Calculated properties

1. Pt2RhAl [P4/mmm]: MACE-MPA-0 (machine-learned potential) B0 225 GPa
2. RbYO2 [P63/mmc]: PET-OMat-S (machine-learned potential) B0 77 GPa
3. Ti3Zn2Al [Cmmm]: MACE-MPA-0 (machine-learned potential) B0 122 GPa
4. Zn3S2Te [I-4m2]: DFT (LDA) B0 84 GPa